Calculated properties

## I₂K₂Na₂O [I4/mmm, #139], +2.4% biaxial strain parallel to (001)
PET-OMAD-S+D3(BJ) (machine-learned potential) results
E_strained − E_unstrained: 3.629 meV atom⁻¹
⟨σ∥⟩ (tension positive): 0.806 GPa

## orthorhombic calcium dichloride [Pnnm, #58], ε_biax = +2% in the (100) plane, all other strains zero
MACE-MPA-0 (machine-learned potential) results
remark: doubtful
E_strained − E_unstrained: 4.385 meV atom⁻¹
⟨σ∥⟩ (tension positive): 1.170 GPa

## GaAl3N4 [P-4m2], -1.2% biaxial strain in the (110) plane
CHGNet 0.3.0 (machine-learned potential) results
E_strained − E_unstrained: 1.607 meV atom⁻¹
⟨σ∥⟩ (tension positive): -1.974 GPa

## ordered Zn₀.₅Cd₀.₅WO₄ [P2, #3], +1.6% uniaxial strain parallel to [100]
DFT (PBE) results
E_strained − E_unstrained: 1.096 meV atom⁻¹
stress along the uniaxial loading direction (positive for tension): 1.981 GPa

## ordered Ba₀.₅Sr₀.₅TiO₃ [P4/mmm, #123], +1.5% biaxial strain parallel to (001)
CHGNet 0.3.0+D3(BJ) (machine-learned potential) results
E_strained − E_unstrained: 4.990 meV atom⁻¹
⟨σ∥⟩ (tension positive): 4.287 GPa

## ordered In₀.₇₅Ga₀.₂₅P₀.₇₅As₀.₂₅ [Pmm2, #25], -2.4% biaxial strain parallel to (001)
DFT (PBEsol) results
E_strained − E_unstrained: 9.052 meV atom⁻¹
⟨σ∥⟩ (tension positive): -2.447 GPa

## ordered Hf₀.₂₅Ti₀.₂₅Zr₀.₅S₂ [C222, #21], +1.5% biaxial strain parallel to (100)
PET-OMat-S (machine-learned potential) results
E_strained − E_unstrained: 1.994 meV atom⁻¹
⟨σ∥⟩ (tension positive): 0.908 GPa

## W4Ag3 [Fmm2], -4.5% uniaxial strain along [001], other dimensions held
SevenNet-l3i5 (machine-learned potential) results
E_strained − E_unstrained: 39.02 meV atom⁻¹
stress along the uniaxial loading direction (positive for tension): -16.85 GPa

## vacancy-ordered double perovskite cesium chlorostannate [Fm-3m, #225], +1% biaxial strain parallel to (001)
PET-OMAD-S+D3(BJ) (machine-learned potential) results
E_strained − E_unstrained: 0.435 meV atom⁻¹
⟨σ∥⟩ (tension positive): 0.241 GPa

## S [P3221], +1.5% uniaxial strain along [1-100]
PBE+D3(BJ) results
E_strained − E_unstrained: -0.036 meV atom⁻¹
stress along the uniaxial loading direction (positive for tension): 0.130 GPa

## ordered InTe₀.₅Se₀.₂₅S₀.₂₅ [P3m1, #156], -1% uniaxial strain parallel to [11-20]
PET-OMat-S+D3(BJ) (machine-learned potential) results
E_strained − E_unstrained: 0.482 meV atom⁻¹
stress along the uniaxial loading direction (positive for tension): -0.496 GPa

## O₆Si₂Ti [C222, #21], sheared by +4.5% between the [001] and [100] axes
PET-OMat-S (machine-learned potential) results
E_strained − E_unstrained: 2.239 meV atom⁻¹
shear stress σs: 1.160 GPa

## MgZnSn4O10 [Amm2], +2% biaxial strain in the (001) plane, other dimensions held
PET-OMat-S (machine-learned potential) results
E_strained − E_unstrained: 9.657 meV atom⁻¹
⟨σ∥⟩ (tension positive): 5.403 GPa

## CoPd [R-3m, #166], -1% uniaxial strain parallel to [0001]
MEAM (force field) results
E_strained − E_unstrained: 1.316 meV atom⁻¹
stress along the uniaxial loading direction (positive for tension): -3.178 GPa

## BaO₆SnSrZr [F-43m, #216], ε_biax = +2% in the (001) plane, all other strains zero
rigid-ion Morse (force field) results
E_strained − E_unstrained: 13.32 meV atom⁻¹
⟨σ∥⟩ (tension positive): 7.103 GPa

## Hf2TiSe3Te3, sheet, +1% biaxial strain in its plane
PET-OMAD-S (machine-learned potential) results
E_strained − E_unstrained: 1.444 meV atom⁻¹
avg. in-plane σ2D (tension > 0): 0.571 N/m

## Ge7Sn [P3m1], +3% biaxial strain in the (0001) plane
r2SCAN+rVV10 results
E_strained − E_unstrained: 20.71 meV atom⁻¹
⟨σ∥⟩ (tension positive): 4.325 GPa

## Ba₂O₆SnTi [Amm2, #38], uniaxial ε_[001] = +2%, ε⊥ = 0
SevenNet-l3i5+D3(BJ) (machine-learned potential) results
E_strained − E_unstrained: 3.568 meV atom⁻¹
stress along the uniaxial loading direction (positive for tension): 4.022 GPa

## copper monoxide [P4₂/mmc, #131], +1.6% biaxial strain parallel to (001)
PET-MAD-S 1.6 (machine-learned potential) results
E_strained − E_unstrained: 3.150 meV atom⁻¹
⟨σ∥⟩ (tension positive): 2.954 GPa

## Ge₂Sb₂Se₂Te₃ [Cm, #8], -0.75% biaxial strain parallel to (100)
DFT (r2SCAN) results
E_strained − E_unstrained: 0.871 meV atom⁻¹
⟨σ∥⟩ (tension positive): -0.317 GPa

## BrIn₂P, ultrathin sheet, strained -1.2% along both in-plane axes
DFT (PBEsol) results
E_strained − E_unstrained: 2.258 meV atom⁻¹
avg. in-plane σ2D (tension > 0): -1.136 N/m

## As₃BiGa₄ [Pmm2, #25], ε_biax = +1.5% in the (001) plane, all other strains zero
GFN1-xTB (tight binding) results
E_strained − E_unstrained: 3.939 meV atom⁻¹
⟨σ∥⟩ (tension positive): 1.498 GPa

## face-centered cubic cobalt metal, uniaxial ε_[111] = +1.5%, ε⊥ = 0
MACE-MPA-0 (machine-learned potential) results
E_strained − E_unstrained: 2.899 meV atom⁻¹
stress along the uniaxial loading direction (positive for tension): 5.534 GPa

## Al₂HfO₆Sr [Imm2, #44], -1.6% biaxial strain parallel to (001)
MACE-MPA-0 (machine-learned potential) results
E_strained − E_unstrained: 5.508 meV atom⁻¹
⟨σ∥⟩ (tension positive): -5.364 GPa

## 21R-carborundum, uniaxial ε_[1-100] = +4.5%, ε⊥ = 0
MEAM (force field) results
E_strained − E_unstrained: 26.65 meV atom⁻¹
stress along the uniaxial loading direction (positive for tension): 17.80 GPa

## O₃Rb₂Sn₂ [R-3m, #166], +0.5% biaxial strain parallel to (0001)
SevenNet-0 (machine-learned potential) results
E_strained − E_unstrained: 0.288 meV atom⁻¹
⟨σ∥⟩ (tension positive): 0.369 GPa

## Mg3B5C [Amm2], -1.2% biaxial strain in the (010) plane
PET-OMAD-S (machine-learned potential) results
E_strained − E_unstrained: 3.409 meV atom⁻¹
⟨σ∥⟩ (tension positive): -5.269 GPa

## Ni₂Pt [I4/mmm, #139], +1.6% uniaxial strain parallel to [110]
PET-OMat-S (machine-learned potential) results
E_strained − E_unstrained: 1.858 meV atom⁻¹
stress along the uniaxial loading direction (positive for tension): 2.930 GPa

## AlGaO₃ [Cm, #8], +0.8% biaxial strain parallel to (001)
PET-MAD-S 1.6 (machine-learned potential) results
E_strained − E_unstrained: 1.575 meV atom⁻¹
⟨σ∥⟩ (tension positive): 3.088 GPa

## KTi2CP [P4mm], -0.75% biaxial strain in the (110) plane
MACE-MPA-0 (machine-learned potential) results
E_strained − E_unstrained: 0.802 meV atom⁻¹
⟨σ∥⟩ (tension positive): -0.793 GPa

## Ba₂MnO₆Sn [P-3m1, #164], -0.5% uniaxial strain parallel to [0001]
MACE-MPA-0 (machine-learned potential) results
E_strained − E_unstrained: 0.240 meV atom⁻¹
stress along the uniaxial loading direction (positive for tension): -0.974 GPa

## aluminum orthotantalate [C2/m, #12], sheared by +3% between the [010] and [001] axes
DFT (PBE) results
E_strained − E_unstrained: 2.409 meV atom⁻¹
shear stress σs: 2.121 GPa